First-principles data

| Compound | Space group | Method | Bulk modulus K [GPa] |
|---|---|---|---|
| hexagonal platinum disulfide | P63mc, No. 186 | r2SCAN+rVV10 | 51 |
| cubic TlPd2Mg | Fm-3m, No. 225 | r2SCAN meta-GGA | 115 |
| rhombohedral YMoB2O6 | R-3, No. 148 | r2SCAN meta-GGA | 169 |
| TaNb3C4 | Cmmm | DFT (PBEsol) | 327 |